{"formula": "amorphous In-Zn-O with In:Zn = 1:1", "case": "metal atom (of those within 4 Å) whose 1s level changes most at an O vacancy (charge +2)", "xc": "HSE06 ΔSCF on r2SCAN geometries", "remark": "not checked against measurements; a learned potential made the glass; without the cell's charged background, about 0.2 eV higher per unit of positive charge; some sites aren't minima in HSE06; some sites include a lasting rearrangement of the glass", "average In 3d chemical shift at 7 indium sites from the mean indium binding energy in the defect-free film [eV]": 0.11, "minimum In 3d core-level shift (CLS) across 7 In sites, referenced to the mean In binding energy in the defect-free film [eV]": -0.34, "XPS binding-energy shift of In 3d from the indium average in the defect-free film (highest value among 7 sites where the probed atom is In) [eV]": 0.42}
{"formula": "low-density a-InGaZnO4 (ρ = 5.53 g/cm³)", "case": "In atom (with a share of the trapped electrons; neighbours O at 2.07, 2.10, 2.13 and 2.15 Å; nearest metal In at 3.05 Å; 4.56 Å from the defect) at interstitial H (charge -1; as a hydroxyl; nearest metals Ga at 2.4 Å, Ga at 2.5 Å, Zn at 2.5 Å, Zn at 2.7 Å and In at 2.9 Å)", "xc": "HSE06 ΔSCF on r2SCAN geometries", "remark": "not checked against measurements; a learned potential made the glass; metals trap two of the electrons, and in HSE06 such forms are almost never as stable as charge +1; includes a lasting rearrangement of the glass; without the cell's charged background, about 0.2 eV higher per unit of positive charge", "In 3d core-level binding energy shift relative to the In average in the defect-free film [eV]": -0.12}
{"formula": "amorphous In-Ga-Zn-O (In:Ga:Zn = 10:1:1)", "case": "In atom (with a share of the trapped electrons; neighbours O at 2.19, 2.23, 2.27, 2.34 and 2.53 Å; nearest metal In at 2.77 Å; 3.47 Å from the defect) at interstitial H (charge -1; as a hydroxyl; nearest metals In at 2.5 Å, In at 2.6 Å, In at 2.8 Å, In at 2.8 Å and Zn at 3.4 Å)", "xc": "HSE06 ΔSCF on r2SCAN geometries", "remark": "not checked against measurements; a learned potential made the glass; it may ionize in a larger cell; metals trap two of the electrons, and in HSE06 such forms are almost never as stable as charge +1; without the cell's charged background, about 0.2 eV higher per unit of positive charge", "In 3d core-level binding energy shift relative to the In average in the defect-free film [eV]": -0.52}
{"formula": "amorphous In-Ga-Zn-O (In:Ga:Zn = 4:1:1)", "case": "In atom (with a share of the trapped electrons; neighbours O at 2.07, 2.21, 2.24 and 2.33 Å; nearest metal In at 2.84 Å; 2.47 Å from the defect) at interstitial H (charge -1; as a hydroxyl; nearest metals In at 2.4 Å, In at 2.5 Å, In at 2.8 Å, In at 2.9 Å and In at 2.9 Å)", "xc": "HSE06 ΔSCF on r2SCAN geometries", "remark": "not checked against measurements; a learned potential made the glass; it may ionize in a larger cell; metals trap two of the electrons, and in HSE06 such forms are almost never as stable as charge +1; includes a lasting rearrangement of the glass; without the cell's charged background, about 0.2 eV higher per unit of positive charge", "In 3d core-level binding energy shift relative to the In average in the defect-free film [eV]": -0.46}
{"formula": "amorphous In-Zn-O with In:Zn = 1:2", "case": "In atom (with a share of the trapped electrons; neighbours O at 2.14, 2.15 and 2.17 Å; nearest metal Zn at 2.63 Å; 1.3 Å from the defect) at an O vacancy (charge 0; the missing O was bonded to 1 In and 3 Zn; nearest metals In at 1.3 Å, Zn at 1.7 Å, Zn at 2.4 Å, Zn at 2.6 Å and Zn at 3.5 Å)", "xc": "LAK ΔSCF on r2SCAN geometries", "remark": "not checked against measurements; a learned potential made the glass", "In 3d core-level binding energy shift relative to the In average in the defect-free film [eV]": 0.25}
{"formula": "bilayer of a-SiO2 on top of a-InGaZnO4", "case": "In atom (bonded to 5 O at 1.98 to 2.24 Å; 2.9 Å from the defect's centre; 0.2 Å into the amorphous SiO2 from the interface) at an O vacancy with added H (charge +1; 0.4 Å into the amorphous SiO2 from the interface) in a stack", "xc": "PBEsol ΔSCF on HSE06 geometries", "remark": "atoms' shifts narrowly missed their lab check; one small model of the interface", "In 3d CLS vs. the same atom with the defect absent [eV]": 0.52, "In 3d chemical shift due to initial-state effects, relative to the same atom in the defect-free system [eV]": 0.61, "final-state contribution to the In 3d core-level shift relative to the same atom without the defect [eV]": -0.09}
{"formula": "amorphous In-Ga-Zn-O (In:Ga:Zn = 2:1:2)", "case": "In atom (neighbours O at 2.08, 2.13, 2.19, 2.26, 2.28 and 2.29 Å; nearest metal Ga at 3.00 Å; 3.1 Å from the defect) at interstitial H (charge +1; as a hydroxyl; nearest metals Ga at 2.3 Å, Ga at 2.3 Å, Zn at 2.7 Å, In at 2.8 Å and Zn at 3.0 Å)", "xc": "HSE06 ΔSCF on r2SCAN geometries", "remark": "not checked against measurements; a learned potential made the glass; without the cell's charged background, about 0.2 eV higher per unit of positive charge", "In 3d core-level binding energy shift relative to the In average in the defect-free film [eV]": -0.10}
{"formula": "bixbyite In2O3", "sg": "Ia-3", "case": "Hg on In's site, charge -1, on the In site with 6 O at 2.13 to 2.23 Å, atom: In with 6 O at 2.12 to 2.21 Å, 3.4 Å from the defect", "xc": "r2SCAN ΔSCF", "remark": "such values missed their lab check, which had only other elements", "In 3d BE shift referenced to the same crystallographic site in the pristine host [eV]": -0.44, "In 3d core-level binding energy shift relative to the average over In sites in the perfect crystal [eV]": -0.48, "initial-state contribution to the In 3d core-level shift relative to the same site in the perfect crystal [eV]": -0.43, "final-state contribution to the In 3d core-level shift relative to the same site in the perfect crystal [eV]": -0.01}
{"formula": "amorphous In-Zn-O with In:Zn = 1:3", "case": "In atom (with a share of the trapped electrons; neighbours O at 2.10, 2.10, 2.11 and 2.11 Å; nearest metal Zn at 2.95 Å; 2.48 Å from the defect) at an O vacancy (charge 0; the missing O was bonded to 2 In and 2 Zn; nearest metals In at 1.7 Å, Zn at 2.3 Å, In at 2.5 Å, Zn at 2.6 Å and Zn at 3.1 Å)", "xc": "HSE06 ΔSCF on r2SCAN geometries", "remark": "not checked against measurements; a learned potential made the glass; it may ionize in a larger cell; includes a lasting rearrangement of the glass", "In 3d core-level binding energy shift relative to the In average in the defect-free film [eV]": 0.10}
{"formula": "amorphous Al2O3 on bixbyite In2O3(001)", "case": "In atom (bonded to 6 O at 2.17 to 2.20 Å; 6.2 Å into the bixbyite In2O3 from the interface) in a stack", "xc": "PBEsol ΔSCF on HSE06 geometries", "remark": "atoms' shifts narrowly missed their lab check; one small model of the interface", "core-level In 3d binding-energy shift (relative to the mean line inside the bixbyite In2O3) [eV]": -0.05, "initial-state part of the In 3d shift (relative to the mean line inside the bixbyite In2O3) [eV]": -0.06, "final-state (screening) part of the In 3d shift (relative to the mean line inside the bixbyite In2O3) [eV]": 0.01}
{"formula": "amorphous In-Zn-O with In:Zn = 5:1", "case": "In atom (with a share of the trapped electrons; neighbours O at 2.13, 2.23 and 2.39 Å; nearest metal In at 2.99 Å; 3.69 Å from the defect) at interstitial H (charge -1; as a hydroxyl; nearest metals Zn at 2.1 Å, In at 2.5 Å, In at 2.5 Å, In at 2.6 Å and In at 3.2 Å)", "xc": "LAK ΔSCF on r2SCAN geometries", "remark": "not checked against measurements; a learned potential made the glass; it may ionize in a larger cell; metals trap two of the electrons, and in HSE06 such forms are almost never as stable as charge +1; without the cell's charged background, about 0.2 eV higher per unit of positive charge", "In 3d core-level binding energy shift relative to the In average in the defect-free film [eV]": -0.12}
{"formula": "amorphous In-Ga-Zn-O (In:Ga:Zn = 2:2:1)", "case": "In atom (with a share of the trapped electrons; neighbours O at 2.15, 2.15, 2.28, 2.40 and 2.59 Å; nearest metal In at 2.90 Å; 2.73 Å from the defect) at interstitial H (charge -1; as a hydroxyl; nearest metals In at 2.6 Å, In at 2.6 Å, In at 2.7 Å, Ga at 2.8 Å and In at 2.8 Å)", "xc": "r2SCAN ΔSCF", "remark": "not checked against measurements; a learned potential made the glass; it may ionize in a larger cell; metals trap two of the electrons, and in HSE06 such forms are almost never as stable as charge +1; without the cell's charged background, about 0.2 eV higher per unit of positive charge", "In 3d core-level binding energy shift relative to the In average in the defect-free film [eV]": -0.88}
{"formula": "amorphous In-Ga-Zn-O (In:Ga:Zn = 1:3:2)", "case": "nearest metal to an H on metal at interstitial H (charge -1)", "xc": "r2SCAN ΔSCF", "remark": "not checked against measurements; a learned potential made the glass; without the cell's charged background, about 0.2 eV higher per unit of positive charge; some sites include a lasting rearrangement of the glass; most sites probably have a lower form", "minimum In 3d core-level shift (CLS) across 4 In sites, referenced to the mean In binding energy in the defect-free film [eV]": -0.56, "XPS binding-energy shift of In 3d from the indium average in the defect-free film (highest value among 4 sites where the probed atom is In) [eV]": 0.19}
{"formula": "amorphous In-Ga-Zn-O (In:Ga:Zn = 5:1:3)", "case": "In atom (with a share of the trapped electrons; neighbours O at 2.11, 2.16, 2.20 and 2.42 Å; nearest metal In at 2.92 Å; 1.77 Å from the defect) at an O vacancy (charge 0; the missing O was bonded to 3 In and 1 Zn; nearest metals In at 1.7 Å, In at 1.8 Å, In at 2.7 Å, Zn at 2.7 Å and In at 3.6 Å)", "xc": "r2SCAN ΔSCF", "remark": "not checked against measurements; a learned potential made the glass", "In 3d core-level binding energy shift relative to the In average in the defect-free film [eV]": -0.17}
{"formula": "amorphous In-Ga-O with In:Ga = 1:1", "case": "In atom (neighbours O at 2.00, 2.04, 2.23 and 2.39 Å; H at 1.81 Å; nearest metal Ga at 3.26 Å; 1.63 Å from the defect) at an O vacancy holding one H (charge -1; as H on metal; the missing O was bonded to 3 In; nearest metals In at 1.6 Å, In at 2.1 Å, Ga at 3.1 Å, In at 3.5 Å and In at 3.6 Å)", "xc": "r2SCAN ΔSCF", "remark": "not checked against measurements; a learned potential made the glass; it may ionize in a larger cell; metals trap two of the electrons, and in HSE06 such forms are almost never as stable as charge +1; without the cell's charged background, about 0.2 eV higher per unit of positive charge", "In 3d core-level binding energy shift relative to the In average in the defect-free film [eV]": 0.02}
{"formula": "bilayer of a-Al2O3 on top of a-InGaZnO4", "case": "In atom (bonded to 2 O at 2.15 to 2.18 Å and 1 Al at 2.68 Å; 1.3 Å from the defect's centre; 1.1 Å into the amorphous Al2O3 from the interface) at an O vacancy (charge 0; 2.0 Å into the amorphous Al2O3 from the interface) in a stack", "xc": "PBEsol ΔSCF on HSE06 geometries", "remark": "atoms' shifts narrowly missed their lab check; one small model of the interface; includes a wider rearrangement of the stack; not converged with the cell's size", "In 3d CLS vs. the same atom with the defect absent [eV]": 0.05, "In 3d chemical shift due to initial-state effects, relative to the same atom in the defect-free system [eV]": 0.29}